compound; system; functional; remark; ¹⁷O quadrupolar coupling constant C_Q [MHz]; asymmetry parameter of the nuclear quadrupole interaction
amorphous InGaZnO4 of low density (4.75 g/cm³); O atom (bonded to 3 In at 2.02 to 2.12 Å), defect-free, quenched sample 4; DFT (r2SCAN); "such values missed their lab check; a learned potential made the glass"; 5.99; 0.53